Compound & System & Functional & Remark & Result \\
\hline
CF2 adsorbed on bare tetragonal SrTiO3(001), TiO2-ended & coverage 0.83 per nm², intact & r²SCAN+rVV10 & the real surface's reconstruction is left out; at best metastable, as a reacted form is lower in r2SCAN+rVV10 & surface deformation energy 1.01 eV; E$_{def}$(adsorbate) 0.20 eV; interaction energy of the deformed adsorbate and surface -3.46 eV; change in nonlocal dispersion energy on adsorption -0.19 eV; zero-point energy change upon adsorption (ΔZPE) 0.10 eV; ω$_{max}$ of the adsorbate (harmonic) 1100 cm-1 \\
aniline adsorbed on Si(111), with one OH on each top Si atom & coverage 0.87 per nm², intact & r²SCAN+rVV10 & an idealized termination & surface deformation energy 0.22 eV; E$_{def}$(adsorbate) 0.02 eV; interaction energy of the deformed adsorbate and surface -1.08 eV; change in nonlocal dispersion energy on adsorption -0.30 eV \\
adsorbed SiHCl$_3$ on an unsupported WSe$_2$ monolayer & 0.66 intact molecules per nm² & r²SCAN+rVV10 & - & surface deformation energy 0.00 eV; E$_{def}$(adsorbate) 0.00 eV; interaction energy of the deformed adsorbate and surface -0.37 eV; change in nonlocal dispersion energy on adsorption -0.29 eV; zero-point energy change upon adsorption (ΔZPE) 0.01 eV; ω$_{max}$ of the adsorbate (harmonic) 2300 cm-1 \\
ZrCp(NMe2)3 adsorbed on bare bixbyite Y2O3(111) & 0.52 intact molecules per nm² & r²SCAN+rVV10 & - & surface deformation energy 0.98 eV; E$_{def}$(adsorbate) 2.68 eV; interaction energy of the deformed adsorbate and surface -6.59 eV; change in nonlocal dispersion energy on adsorption -1.01 eV \\